{"compound": "Hf₄NiRh", "space_group": "I422, No. 97", "method": "DFT (r2SCAN)", "reflectance at 450 nm [%]": 54, "reflectance at 550 nm [%]": 57, "reflectance at 633 nm [%]": 59, "reflectance at 650 nm [%]": 60}
{"compound": "C₁₆H₁₃Cl", "space_group": "P1̄, No. 2", "method": "r2SCAN+rVV10", "mean C Bader volume [Å³]": 10.8, "mean H Bader volume [Å³]": 6.5, "mean Cl Bader volume [Å³]": 28.6}
{"compound": "Y₄BiSeS₂", "space_group": "P2/m, No. 10", "method": "DFT (r2SCAN)", "mean interband ε″ (800–2500 nm)": 20}
{"compound": "CdPdTeO₆", "space_group": "P3̄1c, No. 163", "method": "r2SCAN shifted to the HSE06 gap", "static refractive index n(0)": 2.27, "ε∞": 5.15, "real part of the complex refractive index at 589 nm": 2.39, "long-wavelength refractive-index anisotropy": 0.239, "Δn(589 nm)": 0.291, "Abbe number Vd": 13}
{"compound": "NaPuCl₆", "space_group": "Fm3̄m, No. 225", "method": "r2SCAN+U", "mean atoms-in-molecules (AIM) charge on Na [e]": 0.90, "mean atoms-in-molecules (AIM) charge on Pu [e]": 2.33, "mean atoms-in-molecules (AIM) charge on Cl [e]": -0.54}
{"compound": "TiTaB₃", "space_group": "Cmcm, No. 63", "method": "DFT (r2SCAN)", "product of resistivity and electron mean free path along the least favourable axis [×10⁻¹⁶ Ω m²]": 25.2}
{"compound": "Cr₃N₂", "space_group": "C2/m, No. 12", "method": "DFT (r2SCAN)", "product of resistivity and electron mean free path along the least favourable axis [×10⁻¹⁶ Ω m²]": 105}
{"compound": "Ca₂Ir₄GeSi₃", "space_group": "P4̄m2, No. 115", "method": "DFT (r2SCAN)", "remark": "metallic, and in good metals electrons carry most of the heat", "bulk-to-shear modulus ratio": 3.17, "longitudinal speed of sound [km/s]": 4.85, "transverse elastic wave velocity vt [km/s]": 2.29, "average elastic wave velocity vm [km/s]": 2.57, "Debye temperature (ΘD) [K]": 298, "lower limit of lattice thermal conductivity [W/(m K)]": 0.79}
{"compound": "Ta2VMn", "space_group": "P4/mmm", "method": "DFT (r2SCAN)", "volume [Å³/atom]": 15}
{"compound": "K2AgSbS4", "space_group": "Pnn2", "method": "r2SCAN+rVV10", "formation enthalpy [eV per atom]": -0.8}
{"compound": "MoRuP₂", "space_group": "P6₃/mmc, No. 194", "method": "DFT (r2SCAN)", "shear elastic modulus [GPa]": 101, "Young modulus [GPa]": 264, "Poisson's ratio": 0.31, "ρ [g cm⁻³]": 7.54, "bulk modulus of elasticity [GPa]": 226, "AU": 1.1}
{"compound": "ScMgCo₄B₄", "space_group": "P4/mmm, No. 123", "method": "DFT (r2SCAN)", "interband ε2 at 3 eV": 13, "interband ε2 at 5 eV": 10}
{"compound": "Sc5FeCu4", "space_group": "P4/mmm", "method": "DFT (r2SCAN)", "mean Sc Bader volume [Å³]": 11.6, "mean Fe Bader volume [Å³]": 22.6, "mean Cu Bader volume [Å³]": 22.2}
{"compound": "Rb₂LaYTe₄", "space_group": "P2/m, No. 10", "method": "r2SCAN+rVV10 shifted to the HSE06 gap", "static refractive index n(0)": 2.44, "ε∞": 5.94, "real part of the complex refractive index at 589 nm": 2.73, "long-wavelength refractive-index anisotropy": 0.147, "Δn(589 nm)": 0.264, "photon energy at which the direct absorption coefficient reaches 1 μm⁻¹ [eV]": 2.68}
{"compound": "LiAg₂Al", "space_group": "Fm3̄m, No. 225", "method": "DFT (r2SCAN)", "formation enthalpy [eV per atom]": -0.2}
{"compound": "Cu₆GaGe", "space_group": "P6̄m2, No. 187", "method": "DFT (r2SCAN)", "real part of the dielectric function at 633 nm": -3.4, "imaginary relative permittivity (2nk) at 633 nm": 15}